| Crystal | Case | Functional | Remark | Result |
|---|---|---|---|---|
| As vacancy near the heterointerface of In₀.₅Ga₀.₅P grown pseudomorphically on GaAs(001) | depth 2.1 Å in GaAs from interface 1, 4 Ga nearest neighbours | HSE06 | one site in one model; one charge is only metastable; includes a wider rearrangement of the stack; this method missed its lab check | transition level above valence band of GaAs (-1/-2) 1.28 eV; transition level below conduction band of GaAs (-1/-2) -0.03 eV; transition level above valence band of In0.5Ga0.5P (-1/-2) 1.64 eV; transition level below conduction band of In0.5Ga0.5P (-1/-2) 0.12 eV |
| V_O near the HfO₂/GaAs(110) interface | 0.8 Å into the amorphous HfO2 from interface 1, the upper (110) face of GaAs against HfO2, at a site bonded to 1 Ga + 2 Hf | r2SCAN | one site in one model; one charge is only metastable; the same calculation in HSE06 missed its lab check | transition level above valence band of GaAs (+1/0) -0.48 eV |
| As vacancy near the heterointerface of Al₀.₂₅Ga₀.₇₅As grown pseudomorphically on GaAs(001) | z = 2.1 Å into Al₀.₂₅Ga₀.₇₅As, with z = 0 at interface 1, site surrounded by 1 Al and 3 Ga nearest neighbours | r2SCAN | one site in one model; not converged with the cell's size; the same calculation in HSE06 missed its lab check | transition level above valence band of GaAs (+1/-1) 0.41 eV; transition level above valence band of GaAs (-1/-3) 0.84 eV |
| O vacancy near the Al₂O₃/As-terminated GaAs(001) interface | 2.2 Å into the amorphous Al₂O₃ from interface 1, the upper (001) face of GaAs terminated in arsenic, at a site bonded to 4 aluminum atoms | r2SCAN | one site in one model; a nearby site is lower; a lower state of another sort isn't counted; includes a wider rearrangement of the stack; not converged with the cell's size; a lower structure may be missing; the same calculation in HSE06 missed its lab check | transition level above valence band of GaAs (+2/0) 0.08 eV |